| Compound | System | Method | Remark | Effective correlation energy U [eV] |
|---|---|---|---|---|
| substitutional nitrogen impurity (N_O) in amorphous InGaZnO4 | at an O site originally bonded to Ga at 1.93 Å, Zn at 1.95 Å, Ga at 1.97 Å | HSE06 | a learned potential made the glass; not checked against measurements, and a related check on crystals missed; a single hole may be bound too weakly; one site in one model; includes a lasting rearrangement of the glass | 0.64 |